crystal; system; functional; remark; zero-point correction to Ea from the adsorbed state [eV]; zero-point correction to ETS, with the separated reactants as the zero of energy [eV]
chlorine-covered silicon (001)-2×1 surface containing rebonded SB steps; "reaction PH3(g) + Cl* → PH2* + HCl(g) (exchange with a surface group; the two bonds swap partners) at a surface Si atom that is rebonded to a step, slab model with a 4.73 nm² lateral cell"; r2SCAN+rVV10; the saddle covers only a later part of the step; -0.09; -0.03